r²SCAN+U+rVV10 predicts that saltonseaite (K3NaMnCl6) (R-3c) has a hole mass (in the ab plane) of 5.2 m_e and a hole mass (along c) of 6.0 m_e. r²SCAN gives Zn$_{5}$CuZr (P4/mmm) an elastic constant (C11) of 186 GPa, an elastic constant (C12) of 33.9 GPa, an elastic constant (C13) of 86.4 GPa, an elastic constant (C33) of 152 GPa, an elastic constant (C44) of 78.1 GPa and an elastic constant (C66) of 39.5 GPa.